Calculated properties

formula  space group  system  functional  remark  result  measured
orthorhombic bismuth antimonate  Cmmm  (010) facet, thickness t = 3.7 Å  PBE+D4  -  E$_{vac}$ − E$_{VBM}$ 6.36 eV  -
Pb3SSeTe (100) surface  I4mm, no. 107  slab thickness = 6.5 Å  HSE06  -  CBM depth below vacuum 3.87 eV  -
orthorhombic ZrPtSi$_{2}$  Pmn2$_{1}$  -  GGA-PBEsol  -  unit-cell edge length a 4.063 Å; lattice parameter b 5.745 Å; lattice constant c 5.289 Å; mass density 9.214 g cm⁻³; mean nearest-neighbor separation 2.570 Å; closest atom–atom distance 2.503 Å  -
chalcopyrite silver indium selenide  I$\bar{4}$2d  (110) facet, thickness t = 12.9 Å  PBEsol+D3(BJ)-ATM  -  surface energy per unit area 0.54 J m-2  -
ScGaAlInO6  R3  -  GGA-PBE  doubtful  hole effective mass (harmonic mean over directions) 2.598 m₀  -
wurtzite cadmium telluride  P6$_{3}$mc  (10$\bar{1}$0) facet, thickness t = 7.9 Å  LDA  -  E$_{vac}$ − E$_{VBM}$ 5.41 eV  CdTe (phase not stated): ionisation energy = 5.78 eV (photothreshold)
rock-salt lithium chloride  -  (110) facet, thickness t = 19.7 Å  HSE06@PBE  -  CBM depth below vacuum 1.31 eV  -
monoclinic zirconium titanate  Pc  (010) facet, thickness t = 14.9 Å  GGA-PBEsol  -  E$_{vac}$ − E$_{VBM}$ 7.18 eV  -